First-principles data

Q: What does HSE06 give for Ge3Sn2SeTe4 (Imm2, No. 44) (ε_biax = +1% in the (001) plane)?
A: The calculated lowest direct band-gap energy E_dir is 0.316 eV, the strain energy per atom is 1.711 meV per atom and the average in-plane stress (tensile positive) is 0.972 GPa.

Q: What does HSE06 give for In2Ga3P4As (Cm, No. 8) (uniaxial strain ∥ [100]: +2%)?
A: The first-shell Ga bond distance (max.) is 2.473 angstrom and the average Poisson strain is -0.474 %.

Q: What does r²SCAN give for SrRu2Ga5 (Immm, No. 71)?
A: The lowest Γ-point phonon frequency excluding acoustic modes (imaginary reported as negative) is -35.48 1/cm.

Q: What does optPBE-vdW give for Hf3ZrSe3Te5 (P3m1, No. 156) (external pressure of 4 GPa)?
A: The DOS near E_F (about ±0.4 eV) is 0.277 states/eV per atom.